Computed values

Calculations on Hg$_2$TeS (space group R-3m, rhombohedral) with PBE yield a D(E) averaged from about 0.2 eV below to about 0.2 eV above E$_F$ of 0.525 states/eV per atom and an average Fermi velocity of 5.624 10⁵ m/s. With PET-OMAD-S (machine-learned potential), we obtain for Cu$_4$HfS$_4$ (space group I-42m, tetragonal) a lowest zone-center optical phonon frequency (negative if imaginary) of 66.69 cm⁻¹.